Simulation summary

compound; symmetry; system; theory; lowest optical-branch frequency at the BZ center (negative for an imaginary mode) [cm^-1]
Ca3NbO4; P2/c; -; r2SCAN; -113.3
SrCoF6; R-3m; -; PET-OMat-S (machine-learned potential); -65.39
NiAs-type IrSn; P63/mmc; at 6 GPa; PBEsol; 114.3
Ti3S2Se3Te; P3m1; +1.8% shear strain between [11-20] and [1-100]; r2SCAN+rVV10; 23.41